Calculated properties

r2SCAN meta-GGA predicts that Na2SrZnSb2 (space group Pmc21) has an electronic dielectric constant of 10.50.
r2SCAN meta-GGA predicts that Li2NiGe (space group F-43m) (species: H2O) has an energy released on H2O uptake of 4.05 eV per molecule and a H2O uptake by weight in the first reaction step of 2.5 %.
r²SCAN, of the electrons alone, at long wavelengths gives LaBiO2Te (space group I41/amd) a birefringence of 0.190 and a n of 2.872.
HSE06+D3 gives NaLiS (space group P4/nmm) a calculated band gap of 4.70 eV.
r2SCAN meta-GGA gives Na3CaNiGe (space group P4/nmm) a lowest plasma energy ħω_p over all polarisations of 2.95 eV, a solar absorptance αs (flat surface) of 25 %, a quasi-static Q_LSPR (−ε1/ε2) at 633 nm of 2.04, a spectral reflectance at 633 nm of 75 %, a visible light transmittance of a film 10 nm thick of 65 % and a ΔR between polarizations at 633 nm of 12 points.
r2SCAN meta-GGA gives Li2PdGe (space group F-43m) a volume of 13.7 Å3/atom.
r2SCAN meta-GGA predicts that RbLuF4 (space group P4/mbm) has a volume of 19.0 Å3/atom.
r2SCAN meta-GGA gives PdPtSe2 (space group Pmmm) a density ρ of 8.76 g cm⁻³, an energy above the convex hull of competing phases of 25 meV/atom and a cohesive energy of the solid of 4.08 eV per atom.